First-principles data

With LAK, we obtain for Sc₂NbVO₇ [Cm] a highest spin moment of any atom of 1.714 Bohr magnetons.
With r²SCAN, we obtain for BaSr [P6₃/mmc] a formation energy of 0.02 eV per atom.